DFT results

[HSE06 on r2SCAN geometries] InGaZnO4 (amorphous, low density, 5.24 g/cm³), In atom (bonded to 4 O; 3.75 Å from the defect) at interstitial H (charge -1; as H on metal; nearest metals Zn at 1.6 Å, Zn at 1.7 Å, Ga at 2.7 Å, Zn at 3.1 Å and In at 3.1 Å) (remark: such values missed their lab check, which had only other elements; a learned potential made the glass; usually not the lowest form at this charge): ¹¹⁵In quadrupolar coupling constant C_Q = 269 MHz
[r2SCAN+rVV10//rev-vdW-DF2] Pd2Si [P-62m], (10-11) surface, outer planes as cut: Pd/Pd/Pd/Pd at depths of 0.0/0.3/0.6/1.1 Å (remark: not checked against measurements): surface energy (at mid-range chemical potentials) = 2.13 J m⁻²
[rev-vdW-DF2] AlH3(N(CH3)3) adsorbed on Al/Ni-terminated NiAl(110) precovered with 1.2 acac per nm², 1.64 nm² cell, acac: acetylacetonate (remark: this method missed its lab check on clean surfaces; the clean surface's cell may differ in width): shift in adsorption energy vs. the clean surface (positive if weaker) = 0.04 eV
[ωB97M-V//ωB97X-D3(BJ)] gaseous Sn(NHMe)4, name: tetrakis(methylamido)tin: N 2p contribution to the orbital from which the electron is removed in vertical ionisation = 86 %, H 1s contribution to the orbital from which the electron is removed in vertical ionisation = 10 %, root-mean-square orbital radius r_rms of the electron removed by vertical ionization = 2.2 Å